Computed values

With DFT (r2SCAN), we obtain for the (111) facet of ditantalum nitride (Ta2N) (space group No. 136) a work function Φ of 4.3 eV. With r²SCAN+U, we obtain for the β-bismuth ferrite(120) surface an IP of 5.7 eV. With hybrid DFT (HSE06), we obtain for Y5NbMo2O16 (space group No. 13) (temperature: 300) a lattice thermal conductivity along the c axis at room temperature (BTE, HSE06) of 2.22 W m-1 K-1. Calculations on Sn2SbTe3 (space group No. 164) with DFT (r2SCAN) yield a net magnetization of 0.0 μB/atom. Calculations on Mn4CoPd3 (space group No. 229) with DFT (r2SCAN) yield a shear modulus of 56 GPa and an E of 149 GPa. Calculations on Ta2Fe3AlSb (space group No. 160) with DFT (r2SCAN) yield an average volume per atom of 15 Å^3/atom. Calculations on ZrTi2Mo (space group Fm-3m) with DFT (r2SCAN) yield a net magnetization of 0.6 μB/atom. Calculations on lithium zirconium nitride (Li2ZrN2) (space group No. 164) with hybrid DFT (HSE06) yield a calculated direct band gap of 3.54 eV. With DFT (r2SCAN), we obtain for the (001) surface of KLa3Sc2Ru4As4O5 (space group P4/mmm) a work function Φ of 2.0 eV. Calculations on SrPtPH (space group P213) with r²SCAN+rVV10 yield a formation enthalpy of -0.9 eV per atom. Calculations on the (211) surface of InAl3As4 (space group I-42m) with r²SCAN+rVV10 yield a surface formation energy of 1.1 J m⁻². Calculations on CdAlAsSe (space group No. 160) with hybrid DFT (HSE06) yield a formation enthalpy of -0.7 eV per atom.